Calculated properties

According to BEEF-vdW on rev-vdW-DF2 geometries, an ordered monolayer of the alcohol C4H10O (R-OH → RO* + ½ H2, R = butyl) on bare Rh(111) (4.02 molecules per nm², 1 per cell) (remark: not checked against measurements) has an average reaction energy per adsorbate (uncoated surface and gas as reference, negative = favourable) of -0.26 eV and a φ (uncoated substrate) of 5.35 eV. According to r²SCAN+rVV10 on rev-vdW-DF2 geometries, an ordered monolayer of the amine C6H7N (R-NH2 → RNH2*, R = phenyl) on bare (100)-oriented ZrN surface (Γ = 3.18 molecules nm⁻², 1/cell) (remark: not checked against measurements) has an average reaction energy per adsorbate (uncoated surface and gas as reference, negative = favourable) of -1.41 eV and a φ (uncoated substrate) of 2.28 eV. According to rev-vdW-DF2, an ordered monolayer of the carboxylic acid C3H6O2 (R-COOH → RCOO* + ½ H2, R = ethyl) on bare Au(111) surface (Γ = 3.92 molecules nm⁻², 2/cell) (remark: not checked against measurements; without the herringbone reconstruction) has an average reaction energy per adsorbate (uncoated surface and gas as reference, negative = favourable) of 0.13 eV, an energy change per unit area on reaction of the gas with the uncoated surface (negative if energy is released) of 0.5 eV/nm² and a φ (uncoated substrate) of 5.49 eV. According to rev-vdW-DF2, an ordered monolayer of the carboxylic acid C13H10O2 (R-COOH → RCOO* + H*, R = biphenyl-4-yl, H* on a surface anion) on HfO2(001) (monoclinic, clean surface) (Γ = 3.79 molecules nm⁻², 2/cell) (remark: not checked against measurements; the surface may rebuild to a lower form; includes a rearrangement of the surface) has an average reaction energy per adsorbate (uncoated surface and gas as reference, negative = favourable) of -3.03 eV and an energy change per unit area on reaction of the gas with the uncoated surface (negative if energy is released) of -11.5 eV/nm². According to rev-vdW-DF2, an ordered monolayer of the aminosilane C22H49NSi (O-H* + R-SiMe2(NMe2) → O-SiMe2R* + HNMe2, R = octadecyl) on hydroxylated wurtzite ZnO(0001), with 5.6 bridging OH per nm² (2.77 molecules per nm², 1 per cell) (remark: not checked against measurements; the polar slab has an unscreened field) has an average reaction energy per adsorbate (uncoated surface and gas as reference, negative = favourable) of -2.16 eV and an energy change per unit area on reaction of the gas with the uncoated surface (negative if energy is released) of -6.0 eV/nm². At the rev-vdW-DF2 level, an ordered monolayer of the thiol C6H6S (R-SH → RS* + H*, R = phenyl, H* on a surface anion) on bare MgO(100) (4.55 molecules per nm², 2 per cell) (remark: not checked against measurements; protons moved, so the layer isn't quite the equation's product) shows an average reaction energy per adsorbate (uncoated surface and gas as reference, negative = favourable) of -0.85 eV and an energy change per unit area on reaction of the gas with the uncoated surface (negative if energy is released) of -3.9 eV/nm². According to rev-vdW-DF2, an ordered monolayer of the sulfonic acid C10H5F17O3S (R-SO3H → RSO3* + ½ H2, R = 1H,1H,2H,2H-perfluorodecyl) on bare Pt(111) surface (Γ = 3.75 molecules nm⁻², 1/cell) (remark: not checked against measurements; includes a rearrangement of the surface) has an average reaction energy per adsorbate (uncoated surface and gas as reference, negative = favourable) of -1.06 eV and an energy change per unit area on reaction of the gas with the uncoated surface (negative if energy is released) of -4.0 eV/nm². According to rev-vdW-DF2, an ordered monolayer of the sulfonic acid C12H26O3S (R-SO3H → RSO3* + H*, R = dodecyl, H* on a surface anion) on bare tetragonal SrTiO3(001), TiO2-ended (Γ = 4.95 molecules nm⁻², 3/cell) (remark: not checked against measurements) has an average reaction energy per adsorbate (uncoated surface and gas as reference, negative = favourable) of -2.96 eV and an energy change per unit area on reaction of the gas with the uncoated surface (negative if energy is released) of -14.6 eV/nm². According to rev-vdW-DF2, an ordered monolayer of the carboxylic acid C12H25NO2 (R-COOH → RCOO* + H*, R = 11-aminoundecyl, H* on a surface anion) on rutile TiO2, clean (110) surface (Γ = 3.49 molecules nm⁻², 2/cell) (remark: not checked against measurements; sensitive to the slab's thickness; protons moved, so the layer isn't quite the equation's product) has an average reaction energy per adsorbate (uncoated surface and gas as reference, negative = favourable) of -2.58 eV and an energy change per unit area on reaction of the gas with the uncoated surface (negative if energy is released) of -9.0 eV/nm². According to optB88-vdW on rev-vdW-DF2 geometries, an ordered monolayer of the thiol C4H10S (R-SH → RS* + ½ H2, R = butyl) on bare Ti(0001) (3.85 molecules per nm², 2 per cell) (remark: not checked against measurements; r2SCAN+rVV10's magnetism here may be an artefact; without spin, though the layer may be magnetic) has an average reaction energy per adsorbate (uncoated surface and gas as reference, negative = favourable) of -3.27 eV. At the BEEF-vdW on rev-vdW-DF2 geometries level, an ordered monolayer of the thiol C10H5F17S (R-SH → RS* + H*, R = 1H,1H,2H,2H-perfluorodecyl, H* on a surface anion) on ZrO2(001) (monoclinic, clean surface) (Γ = 1.86 molecules nm⁻², 1/cell) (remark: not checked against measurements; the surface may rebuild to a lower form) shows an average reaction energy per adsorbate (uncoated surface and gas as reference, negative = favourable) of -1.88 eV. According to rev-vdW-DF2, an ordered monolayer of the sulfonic acid C4H10O3S (R-SO3H → RSO3* + H*, R = butyl, H* on a surface anion) on rutile SnO2, clean (110) surface (Γ = 2.33 molecules nm⁻², 1/cell) (remark: not checked against measurements; sensitive to the slab's thickness) has an average reaction energy per adsorbate (uncoated surface and gas as reference, negative = favourable) of -3.23 eV and an energy change per unit area on reaction of the gas with the uncoated surface (negative if energy is released) of -7.5 eV/nm².